crystal & symmetry & method & remark & computed energy band gap [eV] \\
\hline
TlBa$_2$BiS$_4$ & Cmmm & HSE06 & - & 1.51 \\
Ca$_2$NF & Fd-3m & GW (G0W0@r2SCAN) & - & 3.58 \\
RbHClF & Cm & GW (G0W0@r2SCAN) & - & 9.02 \\
LuOI & Cmcm & HSE06 & - & 4.32 \\
Ca$_3$SbH(BH$_4$)$_2$ & P2$_1$ & HSE06 & - & 2.71 \\
Rb$_2$NaAs & Cmcm & DD-r2SCANH with spin-orbit coupling & - & 0.93 \\
Hg$_3$SO$_4$ & P2$_1$/m & HSE06 & - & 1.87 \\
Nb$_4$ReOs$_3$ & Im-3m & PBE0 & - & 0.00 \\
hexagonal La(OH)3 & P63/m & PBEsol & - & 3.70 \\
ordered Ag$_2$Se$_{0.5}$S$_{0.5}$ & P2$_1$/m & HSE06 & - & 1.75 \\
Na2LiNbO4 & P2/c & r²SCAN & - & 4.58 \\
As1 Ba2 Br1 & R-3m & vdW-DF-cx & - & 1.09 \\
CsGaOBr$_2$ & Pbcm & HSE06 & - & 4.73 \\
HoOBr & P4/nmm & HSE06 & 4f levels left out & 5.65 \\
Mg$_3$TeO$_6$ & R3 & HSE06 & - & 5.18 \\
ordered Zr$_{0.5}$Ti$_{0.5}$S$_2$ & P2/m & HSE06 & - & 1.13 \\